{"formula": "In₂Al₂NP₃", "sg": "Pmm2", "case": "point defect Ge_P (site 1 of 2), 1/12 substitution", "xc": "SevenNet-0 (machine-learned potential)", "substitution energy E_sub [eV]": 0.90}
{"formula": "vanadium ditelluride", "sg": "P3̄m1", "case": "point defect Zr_V, 1/9 substitution", "xc": "PET-OMat-S (machine-learned potential)", "remark": "doubtful: it includes the strain energy of another functional's geometry", "substitution energy E_sub [eV]": -1.54}
{"formula": "rhombohedral BTO", "case": "point defect Mo_Ti, 1/7 substitution", "xc": "DFT (PBEsol)", "substitution energy E_sub [eV]": 3.66}
{"formula": "Cu₂Sb₂S₅", "case": "point defect Sn_Sb in a sheet, 1/8 substitution", "xc": "PET-MAD-S 1.6 (machine-learned potential)", "remark": "doubtful: the cells may differ in a second way, such as a distortion that only some of them made, so their differences needn't come from the stated change", "substitution energy E_sub [eV]": -0.62}
{"formula": "ScZr₂PdCu₂Al₃", "sg": "Amm2", "case": "point defect Cd_Pd, 1/4 substitution", "xc": "r2SCAN meta-GGA", "substitution energy E_sub [eV]": 2.33}
{"formula": "HfZr₂Pd intermetallic", "sg": "P4/mmm", "case": "point defect Cu_Pd, 1/8 substitution", "xc": "HSE06 hybrid DFT", "remark": "doubtful: it includes the strain energy of another functional's geometry", "substitution energy E_sub [eV]": 1.23}
{"formula": "In₃NP₂", "sg": "I4̄m2", "case": "point defect O_P, 1/10 substitution", "xc": "DFT-LDA", "remark": "doubtful: it includes the strain energy of another functional's geometry", "substitution energy E_sub [eV]": -2.26}
{"formula": "gallium aluminum phosphide (GaAl₂P₃)", "sg": "P31m", "case": "point defect Ge_Ga, 1/6 substitution", "xc": "DFT (PBEsol)", "substitution energy E_sub [eV]": 1.43}
{"formula": "lanthanum nickel aluminum phosphide (La₂Ni₄AlP₃)", "sg": "P4̄m2", "case": "point defect Zn_Al, 1/4 substitution", "xc": "r2SCAN meta-GGA", "substitution energy E_sub [eV]": 0.47}
{"formula": "titanium niobium nitride (Ti₂Nb₄N₃)", "sg": "Cm", "case": "point defect Sb_Nb (site 3 of 3), 1/12 substitution", "xc": "PET-OMat-S (machine-learned potential)", "substitution energy E_sub [eV]": 2.86}
{"formula": "zirconium titanium telluride (ZrTiTe₄)", "sg": "P2/m", "case": "point defect Sn_Te (next to 1 Ti and 2 Zr), 1/16 substitution", "xc": "PET-MAD-S 1.6 (machine-learned potential)", "remark": "doubtful: it includes the strain energy of another functional's geometry", "substitution energy E_sub [eV]": 2.33}
{"formula": "Zn7S4Se3", "sg": "R3m", "case": "As substituting for Se (site 1 of 3), 1 in 9", "xc": "MACE-MPA-0 (machine-learned potential)", "substitution energy E_sub [eV]": 1.65}
{"formula": "Rh₄CuZnGa₂ intermetallic", "sg": "P4/mmm", "case": "point defect Pb_Ga (site 2 of 2), 1/8 substitution", "xc": "r2SCAN meta-GGA", "substitution energy E_sub [eV]": 1.80}
{"formula": "cadmium mercury sulfide (Cd₃HgS₄)", "sg": "P4̄m2", "case": "point defect Sb_S (next to 4 Cd), 1/16 substitution", "xc": "r2SCAN meta-GGA", "substitution energy E_sub [eV]": 2.71}
{"formula": "Ba2BiTaO6", "sg": "R-3", "case": "Ru substituting for Ta, 1 in 4", "xc": "HSE06 hybrid DFT", "remark": "doubtful: it includes the strain energy of another functional's geometry", "substitution energy E_sub [eV]": 7.30}
{"formula": "LaRhIn2", "sg": "Cmcm", "case": "Fe substituting for Rh, 1 in 8", "xc": "HSE06 hybrid DFT", "substitution energy E_sub [eV]": 3.65}
{"formula": "AgBiTe2", "sg": "R-3m", "case": "Sb substituting for Te, 1 in 14", "xc": "r2SCAN meta-GGA", "substitution energy E_sub [eV]": 0.82}
{"formula": "Ta4Ir", "sg": "I4/m", "case": "Co substituting for Ir, 1 in 5", "xc": "PET-OMat-S (machine-learned potential)", "substitution energy E_sub [eV]": 1.37}
{"formula": "Pb7Se5Te2", "sg": "C2/m", "case": "Bi substituting for Pb (site 1 of 4), 1 in 21", "xc": "PET-MAD-S 1.6 (machine-learned potential)", "substitution energy E_sub [eV]": 1.01}
{"formula": "Y₂Rh₃Au intermetallic", "sg": "R3̄m", "case": "point defect Pd_Au, 1/4 substitution", "xc": "HSE06 hybrid DFT", "substitution energy E_sub [eV]": -0.39}
{"formula": "ScPdNi₄ intermetallic", "sg": "F4̄3m", "case": "point defect Y_Sc, 1/4 substitution", "xc": "revTPSS", "remark": "doubtful: it includes the strain energy of another functional's geometry", "substitution energy E_sub [eV]": 0.34}
{"formula": "Al₄PAs₂Sb", "sg": "Amm2", "case": "point defect Te_As, 1/12 substitution", "xc": "HSE06 hybrid DFT", "remark": "doubtful: it includes the strain energy of another functional's geometry", "substitution energy E_sub [eV]": 1.33}
{"formula": "tetratitanium heptoxide", "sg": "P1̄", "case": "vanadium replacing Ti (site 4 of 4), 1/16 substitution", "xc": "HSE06 hybrid DFT", "remark": "doubtful: the cell isn't fully relaxed", "substitution energy E_sub [eV]": -0.04}
{"formula": "Sc₃RuAl₃Sn₂ intermetallic", "sg": "P6̄2m", "case": "point defect W_Sc, 1/9 substitution", "xc": "OFR2", "remark": "doubtful: it includes the strain energy of another functional's geometry", "substitution energy E_sub [eV]": 3.35}
{"formula": "zirconium titanium tantalum silicide (ZrTiTa₂Si₈)", "sg": "C2", "case": "vanadium replacing Ta, 1/6 substitution", "xc": "r2SCAN meta-GGA", "substitution energy E_sub [eV]": 0.16}
{"formula": "PtCu₃Al₃ intermetallic", "sg": "R3m", "case": "point defect Zn_Al (next to 9 Al and 3 Pt), 1/12 substitution", "xc": "DFT (PBEsol)", "substitution energy E_sub [eV]": 0.34}
{"formula": "manganese iron silicide (MnFeSi₂)", "sg": "P4/mmm", "case": "point defect Ru_Fe, 1/8 substitution", "xc": "optPBE-vdW", "remark": "doubtful: it includes the strain energy of another functional's geometry", "substitution energy E_sub [eV]": -0.02}
{"formula": "Al₄NP₃", "sg": "R3m", "case": "point defect Sb_P (site 3 of 3), 1/12 substitution", "xc": "HSE06 hybrid DFT", "remark": "doubtful: it includes the strain energy of another functional's geometry", "substitution energy E_sub [eV]": 2.16}
{"formula": "Mo₃VSe₃Te₅", "sg": "P3m1", "case": "point defect Cr_Mo (site 2 of 3), 1/9 substitution", "xc": "r2SCAN+rVV10", "remark": "doubtful", "substitution energy E_sub [eV]": 0.75}
{"formula": "FeZn₂Al₆ intermetallic", "sg": "P31m", "case": "point defect Cd_Zn, 1/12 substitution", "xc": "r2SCAN+SOC", "remark": "doubtful: it includes the strain energy of another functional's geometry", "substitution energy E_sub [eV]": 0.73}
{"formula": "magnesium copper tin selenide (MgCu₂SnSe₄)", "sg": "Pmn2₁", "case": "point defect Zn_Cu, 1/8 substitution", "xc": "HSE06 hybrid DFT", "substitution energy E_sub [eV]": 0.23}
{"formula": "1T-TiS2", "sg": "P-3m1", "case": "Pd substituting for Ti, 1 in 9", "xc": "PET-OMat-S (machine-learned potential)", "remark": "doubtful: it includes the strain energy of another functional's geometry", "substitution energy E_sub [eV]": 3.72}